DFT results

PBEsol gives Sc2TiGeO7 (space group Cm) (remark: doubtful: the cell and its end members may not have kept one structure) an energy of mixing ΔE_mix (reference states: Sc₂Ge₂O₇ and Sc₂Ti₂O₇, both in space group C2/m) of -6.717 meV per atom.